First-principles data

Within r2SCAN, with a core hole, tetragonal ScNb₂O₆ (P4₂/mnm, #136) (element: O) is found to have a site-averaged oxygen 1s XPS binding energy calculated with a core hole of 530.63 eV and a span of 1s XPS binding energies over all oxygen sites of 0.00 eV.